Formula & Space group & System & Functional & Remark & Result \\
\hline
monoclinic HfO2 & P21/c & N on O's site, on the O site with 3 Hf neighbours at a mean 2.08 Å, net spin 1 μB at charge 0 and 0 μB at charge -1, in a metastable form at charge -1 & HSE & one charge is never the lowest (negative U); the host also self-traps holes; from an extrapolated curve; such barriers missed their lab check, and real ones can be far lower & classical hole trapping barrier from configuration-coordinate potential energy curves, defect charge -1 before capture 0.25 eV \\
diamond-cubic Ge & Fd-3m & Se on Ge's site, net spin 0 μB at charge +2 and 1 μB at charge +1 & HISS & such barriers missed their lab check, and real ones can be far lower & classical hole trapping barrier from configuration-coordinate potential energy curves, defect charge +1 before capture 2.02 eV; E_b (Marcus), hole capture, q = +1 2.09 eV \\
Si & - & Se_Si center, net spin 0 μB at charge +2 and 1 μB at charge +1 & DD-r2SCAN & such barriers missed their lab check, and real ones can be far lower & classical hole trapping barrier from configuration-coordinate potential energy curves, defect charge +1 before capture 1.77 eV; E_b (Marcus), hole capture, q = +1 1.58 eV \\
4H-SiC & - & Si-site vanadium, on the quasi-cubic site of Si, net spin 0 μB at charge +1 and 1 μB at charge 0 & r²SCAN & such barriers missed their lab check, and real ones can be far lower & classical barrier to electron trapping by the defect in charge state +1, from configuration-coordinate curves 1.43 eV; electron capture barrier from Marcus theory (initial charge state +1) 1.34 eV; classical hole trapping barrier from configuration-coordinate potential energy curves, defect charge 0 before capture 0.37 eV; E_b (Marcus), hole capture, q = 0 0.35 eV \\
β-Si3N4 & - & Ir_Si center, net spin 0 μB at charge +1 and 1 μB at charge 0 & r²SCAN & such barriers missed their lab check, and real ones can be far lower & classical hole trapping barrier from configuration-coordinate potential energy curves, defect charge 0 before capture 0.11 eV; E_b (Marcus), hole capture, q = 0 0.08 eV \\
GaAs & - & P_Ga center, net spin 1 μB at charge +1 and 0 μB at charge 0, in a metastable form at charge 0 & HSE & the same atoms are lower as another defect; such barriers missed their lab check, and real ones can be far lower & classical barrier to electron trapping by the defect in charge state +1, from configuration-coordinate curves 0.10 eV; electron capture barrier from Marcus theory (initial charge state +1) 0.09 eV; classical hole trapping barrier from configuration-coordinate potential energy curves, defect charge 0 before capture 1.55 eV; E_b (Marcus), hole capture, q = 0 1.34 eV \\
GaN & - & Rh_Ga center, net spin 0 μB at charge +2 and 1 μB at charge +1 & HSE & from an extrapolated curve; such barriers missed their lab check, and real ones can be far lower & classical barrier to electron trapping by the defect in charge state +2, from configuration-coordinate curves 1.12 eV \\
C & Fd-3m & F on C's site, net spin 1 μB at charge +2 and 0 μB at charge +1 & HSE & may be a broken-symmetry spin state; such barriers missed their lab check, and real ones can be far lower & classical hole trapping barrier from configuration-coordinate potential energy curves, defect charge +1 before capture 0.02 eV; E_b (Marcus), hole capture, q = +1 0.00 eV \\
beta-Ga2O3 & C2/m & As_O center, on the O site with 3 Ga neighbours at a mean 1.87 Å, net spin 0 μB at charge +1 and 1 μB at charge 0, in a metastable form at charge 0 & HISS & one charge is never the lowest (negative U); the host also self-traps holes; such barriers missed their lab check, and real ones can be far lower & classical hole trapping barrier from configuration-coordinate potential energy curves, defect charge 0 before capture 2.07 eV \\
alpha-quartz SiO2 & P3221 & H_i-Mg_Si complex, net spin 0 μB at charge +1 and 1 μB at charge 0, in a metastable form at charge 0 & r²SCAN & it has rearranged away from the named sites; one vibration describes it poorly; from an extrapolated curve; such barriers missed their lab check, and real ones can be far lower & classical barrier to electron trapping by the defect in charge state +1, from configuration-coordinate curves 0.15 eV \\
InGaZnO4 & P2/m & v_O center, with its cations ordered, on the O site with 3 In + 1 Zn neighbours at a mean 2.12 Å, net spin 0 μB at charge +2 and 1 μB at charge +1, in a metastable form at charge +2 & DD-r2SCAN & one charge is never the lowest (negative U); such barriers missed their lab check, and real ones can be far lower & classical hole trapping barrier from configuration-coordinate potential energy curves, defect charge +1 before capture 1.35 eV \\
ordered Hf0.5Zr0.5O2 & Pc & v_Zr center, net spin 0 μB at charge -2 and 1 μB at charge -3, in a metastable form at charge -3 & r²SCAN & one charge is never the lowest (negative U); one vibration describes it poorly; from an extrapolated curve; such barriers missed their lab check, and real ones can be far lower & classical barrier to electron trapping by the defect in charge state -2, from configuration-coordinate curves 0.08 eV \\
InP & - & v_P center, net spin 1 μB at charge +2 and 0 μB at charge +1 & HSE & one charge is never the lowest (negative U); one vibration describes it poorly; such barriers missed their lab check, and real ones can be far lower & classical barrier to electron trapping by the defect in charge state +2, from configuration-coordinate curves 0.44 eV; classical hole trapping barrier from configuration-coordinate potential energy curves, defect charge +1 before capture 0.14 eV \\
α-Al2O3 & R-3c & Pd_Al center, net spin 2 μB at charge -1 and 1 μB at charge -2 & r²SCAN & from an extrapolated curve; such barriers missed their lab check, and real ones can be far lower & classical barrier to electron trapping by the defect in charge state -1, from configuration-coordinate curves 0.06 eV \\
bixbyite In2O3 & - & H_i-v_O complex, net spin 0 μB at charge +3 and 1 μB at charge +2 & HISS & one charge is never the lowest (negative U); the pair isn't bound at some charges; the host also self-traps holes; such barriers missed their lab check, and real ones can be far lower & classical hole trapping barrier from configuration-coordinate potential energy curves, defect charge +2 before capture 1.24 eV \\
baddeleyite (ZrO2) & - & Si_Zr center, net spin 1 μB at charge -1 and 0 μB at charge -2 & DD-r2SCAN & a lower electronic state was found; such barriers missed their lab check, and real ones can be far lower & classical barrier to electron trapping by the defect in charge state -1, from configuration-coordinate curves 0.05 eV; electron capture barrier from Marcus theory (initial charge state -1) 0.07 eV \\
wurtzite AlN & P63mc & vacancy of N, net spin 0 μB at charge +1 and 1 μB at charge 0 & DD-r2SCAN & from an extrapolated curve; such barriers missed their lab check, and real ones can be far lower & classical barrier to electron trapping by the defect in charge state +1, from configuration-coordinate curves 0.27 eV \\